Simulation summary

Crystal & Space group & System & Method & Remark & Result \\
\hline
Pd1 Ru3 Ti8 & P4/mmm, tetragonal & neutral titanium vacancy (site 3 of 4), 48-site supercell, all Δμ = 0 relative to the elemental phases & r²SCAN+SOC & doubtful: it includes the strain energy of another functional's geometry & formation enthalpy 3.60 eV \\
MgLa2GeO6 & R-3 & In substituting for Ge, 1 in 4 & r2SCAN & - & lattice constant a 5.584 Å; unit-cell parameter c 13.46 Å; mean distance between the dopant and its 6 nearest neighbours 2.097 Å; lattice volume change on a per-atom basis 3.288 % \\
Ba3 N1 Sn1 & P6_3/mmc, hexagonal & neutral tin vacancy, supercell size: 30 atoms & optPBE-vdW & - & mean density of states in a window of roughly ±0.4 eV centred on E_F 0.707 states/eV per atom \\
(100)-oriented Al1 Mg2 Pd5 surface & Pbam, orthorhombic & 10.8-Å-thick slab & r2SCAN & - & mean density of states in a window of roughly ±0.2 eV centred on E_F 0.293 states/eV per atom \\
Al1 As2 Ga6 In1 Sb6 & Cm, monoclinic & - & SOGGA & - & theoretical bandgap 0.00 eV \\
Se1 Sn1 Sr1 Te1 & Pmm2, orthorhombic & neutral tin antisite on the tellurium site, 32-site supercell, all Δμ = 0 relative to the elemental phases & r2SCAN & doubtful & formation enthalpy 2.84 eV \\
lisiguangite (CuPtBiS3) & - & (001) facet, 12.5-Å-thick slab & PBEsol & - & E_vac − E_CBM 4.53 eV \\
Cs2 K2 P3 Sb1 Zn4 & Cm, monoclinic & - & PET-MAD-S 1.6 (machine-learned potential) & - & Hill shear modulus 25.88 GPa; E_VRH 62.71 GPa; highest phonon frequency at q = 0 for the cell used in the calculation 357.5 cm-1; energy of mixing ΔE_mix (reference states: CsKZn2Sb2 and CsKZn2P2, both in space group P-3m1) 28.98 meV atom⁻¹; ν (Hill average) 0.212; longitudinal sound velocity v_l (polycrystalline) 4.166 km s⁻¹ \\